Compound, Case, Method, Remark, Result
bond scission in SiH3F* yielding SiH2F* + H* on Si-terminated HfSi(210) (axes chosen so that b < c < a), -, harmonic transition-state theory on optB88-vdW//rev-vdW-DF2, the same calculation in rev-vdW-DF2 missed its lab check on barriers, "log10 of the forward rate constant in s⁻¹ (200 °C) 10.8; log10 of the forward rate constant in s⁻¹ (300 °C) 11.2; log10 of the forward rate constant in s⁻¹ (400 °C) 11.5; log10 of the backward rate constant in s⁻¹ (300 °C, per site at unit coverages) 12.8; log10 of the reaction probability per collision from the gas (300 °C) 0.0"
hydrolytic cleavage of the silicon–oxygen bond of the SiO2 model compound Si(OSiH3)(OH)2-OSiH3 by H2O in an aqueous medium, "+2 explicit H2O, pure H2O, associative", PBE0-D3(BJ)/SMD//B3LYP-D4, "this method missed its lab check; in ωB97M-V/SMD it lies below a neighboring minimum, so is no barrier from that side", "Gibbs energy of the second transition state relative to the separated reactants (H transfer, 25 °C) 82.3 kJ/mol; Gibbs energy of the third transition state relative to the separated reactants (Si-O breaks and 2 H transfers, 25 °C) 83.9 kJ/mol"
bromine-terminated silicon (111) with one Si-Br bond per top-layer atom, "etch step (*Si)3SiBr + H2O(g) + H2O(g) → (*Si)3Si(OH) + HBr(g) + H2O(g) (H2O replacing Br, with a second H2O as the proton's relay), simulation box with 1.15 nm² in-plane area", rev-vdW-DF2//r2SCAN+rVV10, not checked against measurements, "co-adsorption energy of both molecules before reaction (negative if bound) -0.49 eV; reaction energy (from the separated reactants to the separated products) 0.13 eV; reaction energy (from the separated reactants to the adsorbed products, before desorption) -0.62 eV; desorption energy of both gaseous products 0.75 eV"
WH2(O)F2 + SiH4 → WH3(O)F + SiH3F (gas-phase ligand exchange), -, PW6B95-D3(BJ)//ωB97X-D3(BJ), not checked against measurements, reaction enthalpy at 298 K -30.6 kJ/mol